DFT results

## Nb transport along the (10-11)/[1-210] symmetric tilt grain boundary in hexagonal close-packed Ru
DFT (r2SCAN) results
remark: this method missed its lab check
migration barrier of the pair of substitutional Nb and a vacancy on Ru sites (along [1-210]): 1.95 eV
migration barrier of the pair of substitutional Nb and a vacancy on Ru sites (along [10-1-2]): 2.67 eV